At the r2SCAN+U, with HSE06's ε∞ level, ferric titanate (Cmc21, no. 36) shows a highest Γ-point phonon frequency including LO–TO splitting of 834 cm^-1 and a largest principal refractive index of 2.30.

According to r2SCAN+rVV10, Ge3SiS8 (P21/m, no. 11) has a highest Γ-point phonon frequency including LO–TO splitting of 549 cm^-1 and a maximum principal static relative permittivity of 7.3.

According to r2SCAN, with HSE06's ε∞, Cu(BF4)F (P21/c, no. 14) has a highest Γ-point phonon frequency including LO–TO splitting of 1254 cm^-1 and a total width of the hyperbolic bands of 481 cm^-1.

At the r2SCAN+U, with HSE06's ε∞ level, SrCuO2 (Cmcm, no. 63) shows a highest Γ-point phonon frequency including LO–TO splitting of 647 cm^-1 and a static birefringence of 0.58.

At the r2SCAN+U, with HSE06's ε∞ level, spinel ZnFe2O4 (Fd-3m) shows a highest Γ-point phonon frequency including LO–TO splitting of 662 cm^-1.

At the r2SCAN+U, with HSE06's ε∞ level, NaGdFe2Ti4O12 (P42mc, no. 105) shows a highest Γ-point phonon frequency including LO–TO splitting of 833 cm^-1 and a largest principal refractive index of 2.35.

At the r2SCAN+U+rVV10, with HSE06's ε∞ level, Cu2(BF4)F3 (P-1, no. 2) shows a highest Γ-point phonon frequency including LO–TO splitting of 1234 cm^-1 and a total width of the hyperbolic bands of 475 cm^-1.

According to r2SCAN+U, with HSE06's ε∞, SrLaGd2Cu2TaO10 (P-1, no. 2) has a highest Γ-point phonon frequency including LO–TO splitting of 877 cm^-1 and a largest principal refractive index of 2.20.

At the r2SCAN, with HSE06's ε∞ level, GdB3O6 (Cc) shows a highest Γ-point phonon frequency including LO–TO splitting of 1527 cm^-1.

At the r2SCAN, with HSE06's ε∞ level, gadolinium pyrosilicate (Fd-3m, no. 227) shows a highest Γ-point phonon frequency including LO–TO splitting of 780 cm^-1.

According to r2SCAN+U, with HSE06's ε∞, NaBiFeTaO6 (R3, no. 146) has a highest Γ-point phonon frequency including LO–TO splitting of 838 cm^-1.

According to r2SCAN+U, with HSE06's ε∞, Na6SrCaFe4(PO4)6 (R-3, no. 148) has a highest Γ-point phonon frequency including LO–TO splitting of 1190 cm^-1 and a Pekar factor 1/ε_∞ − 1/ε_0 of 0.281.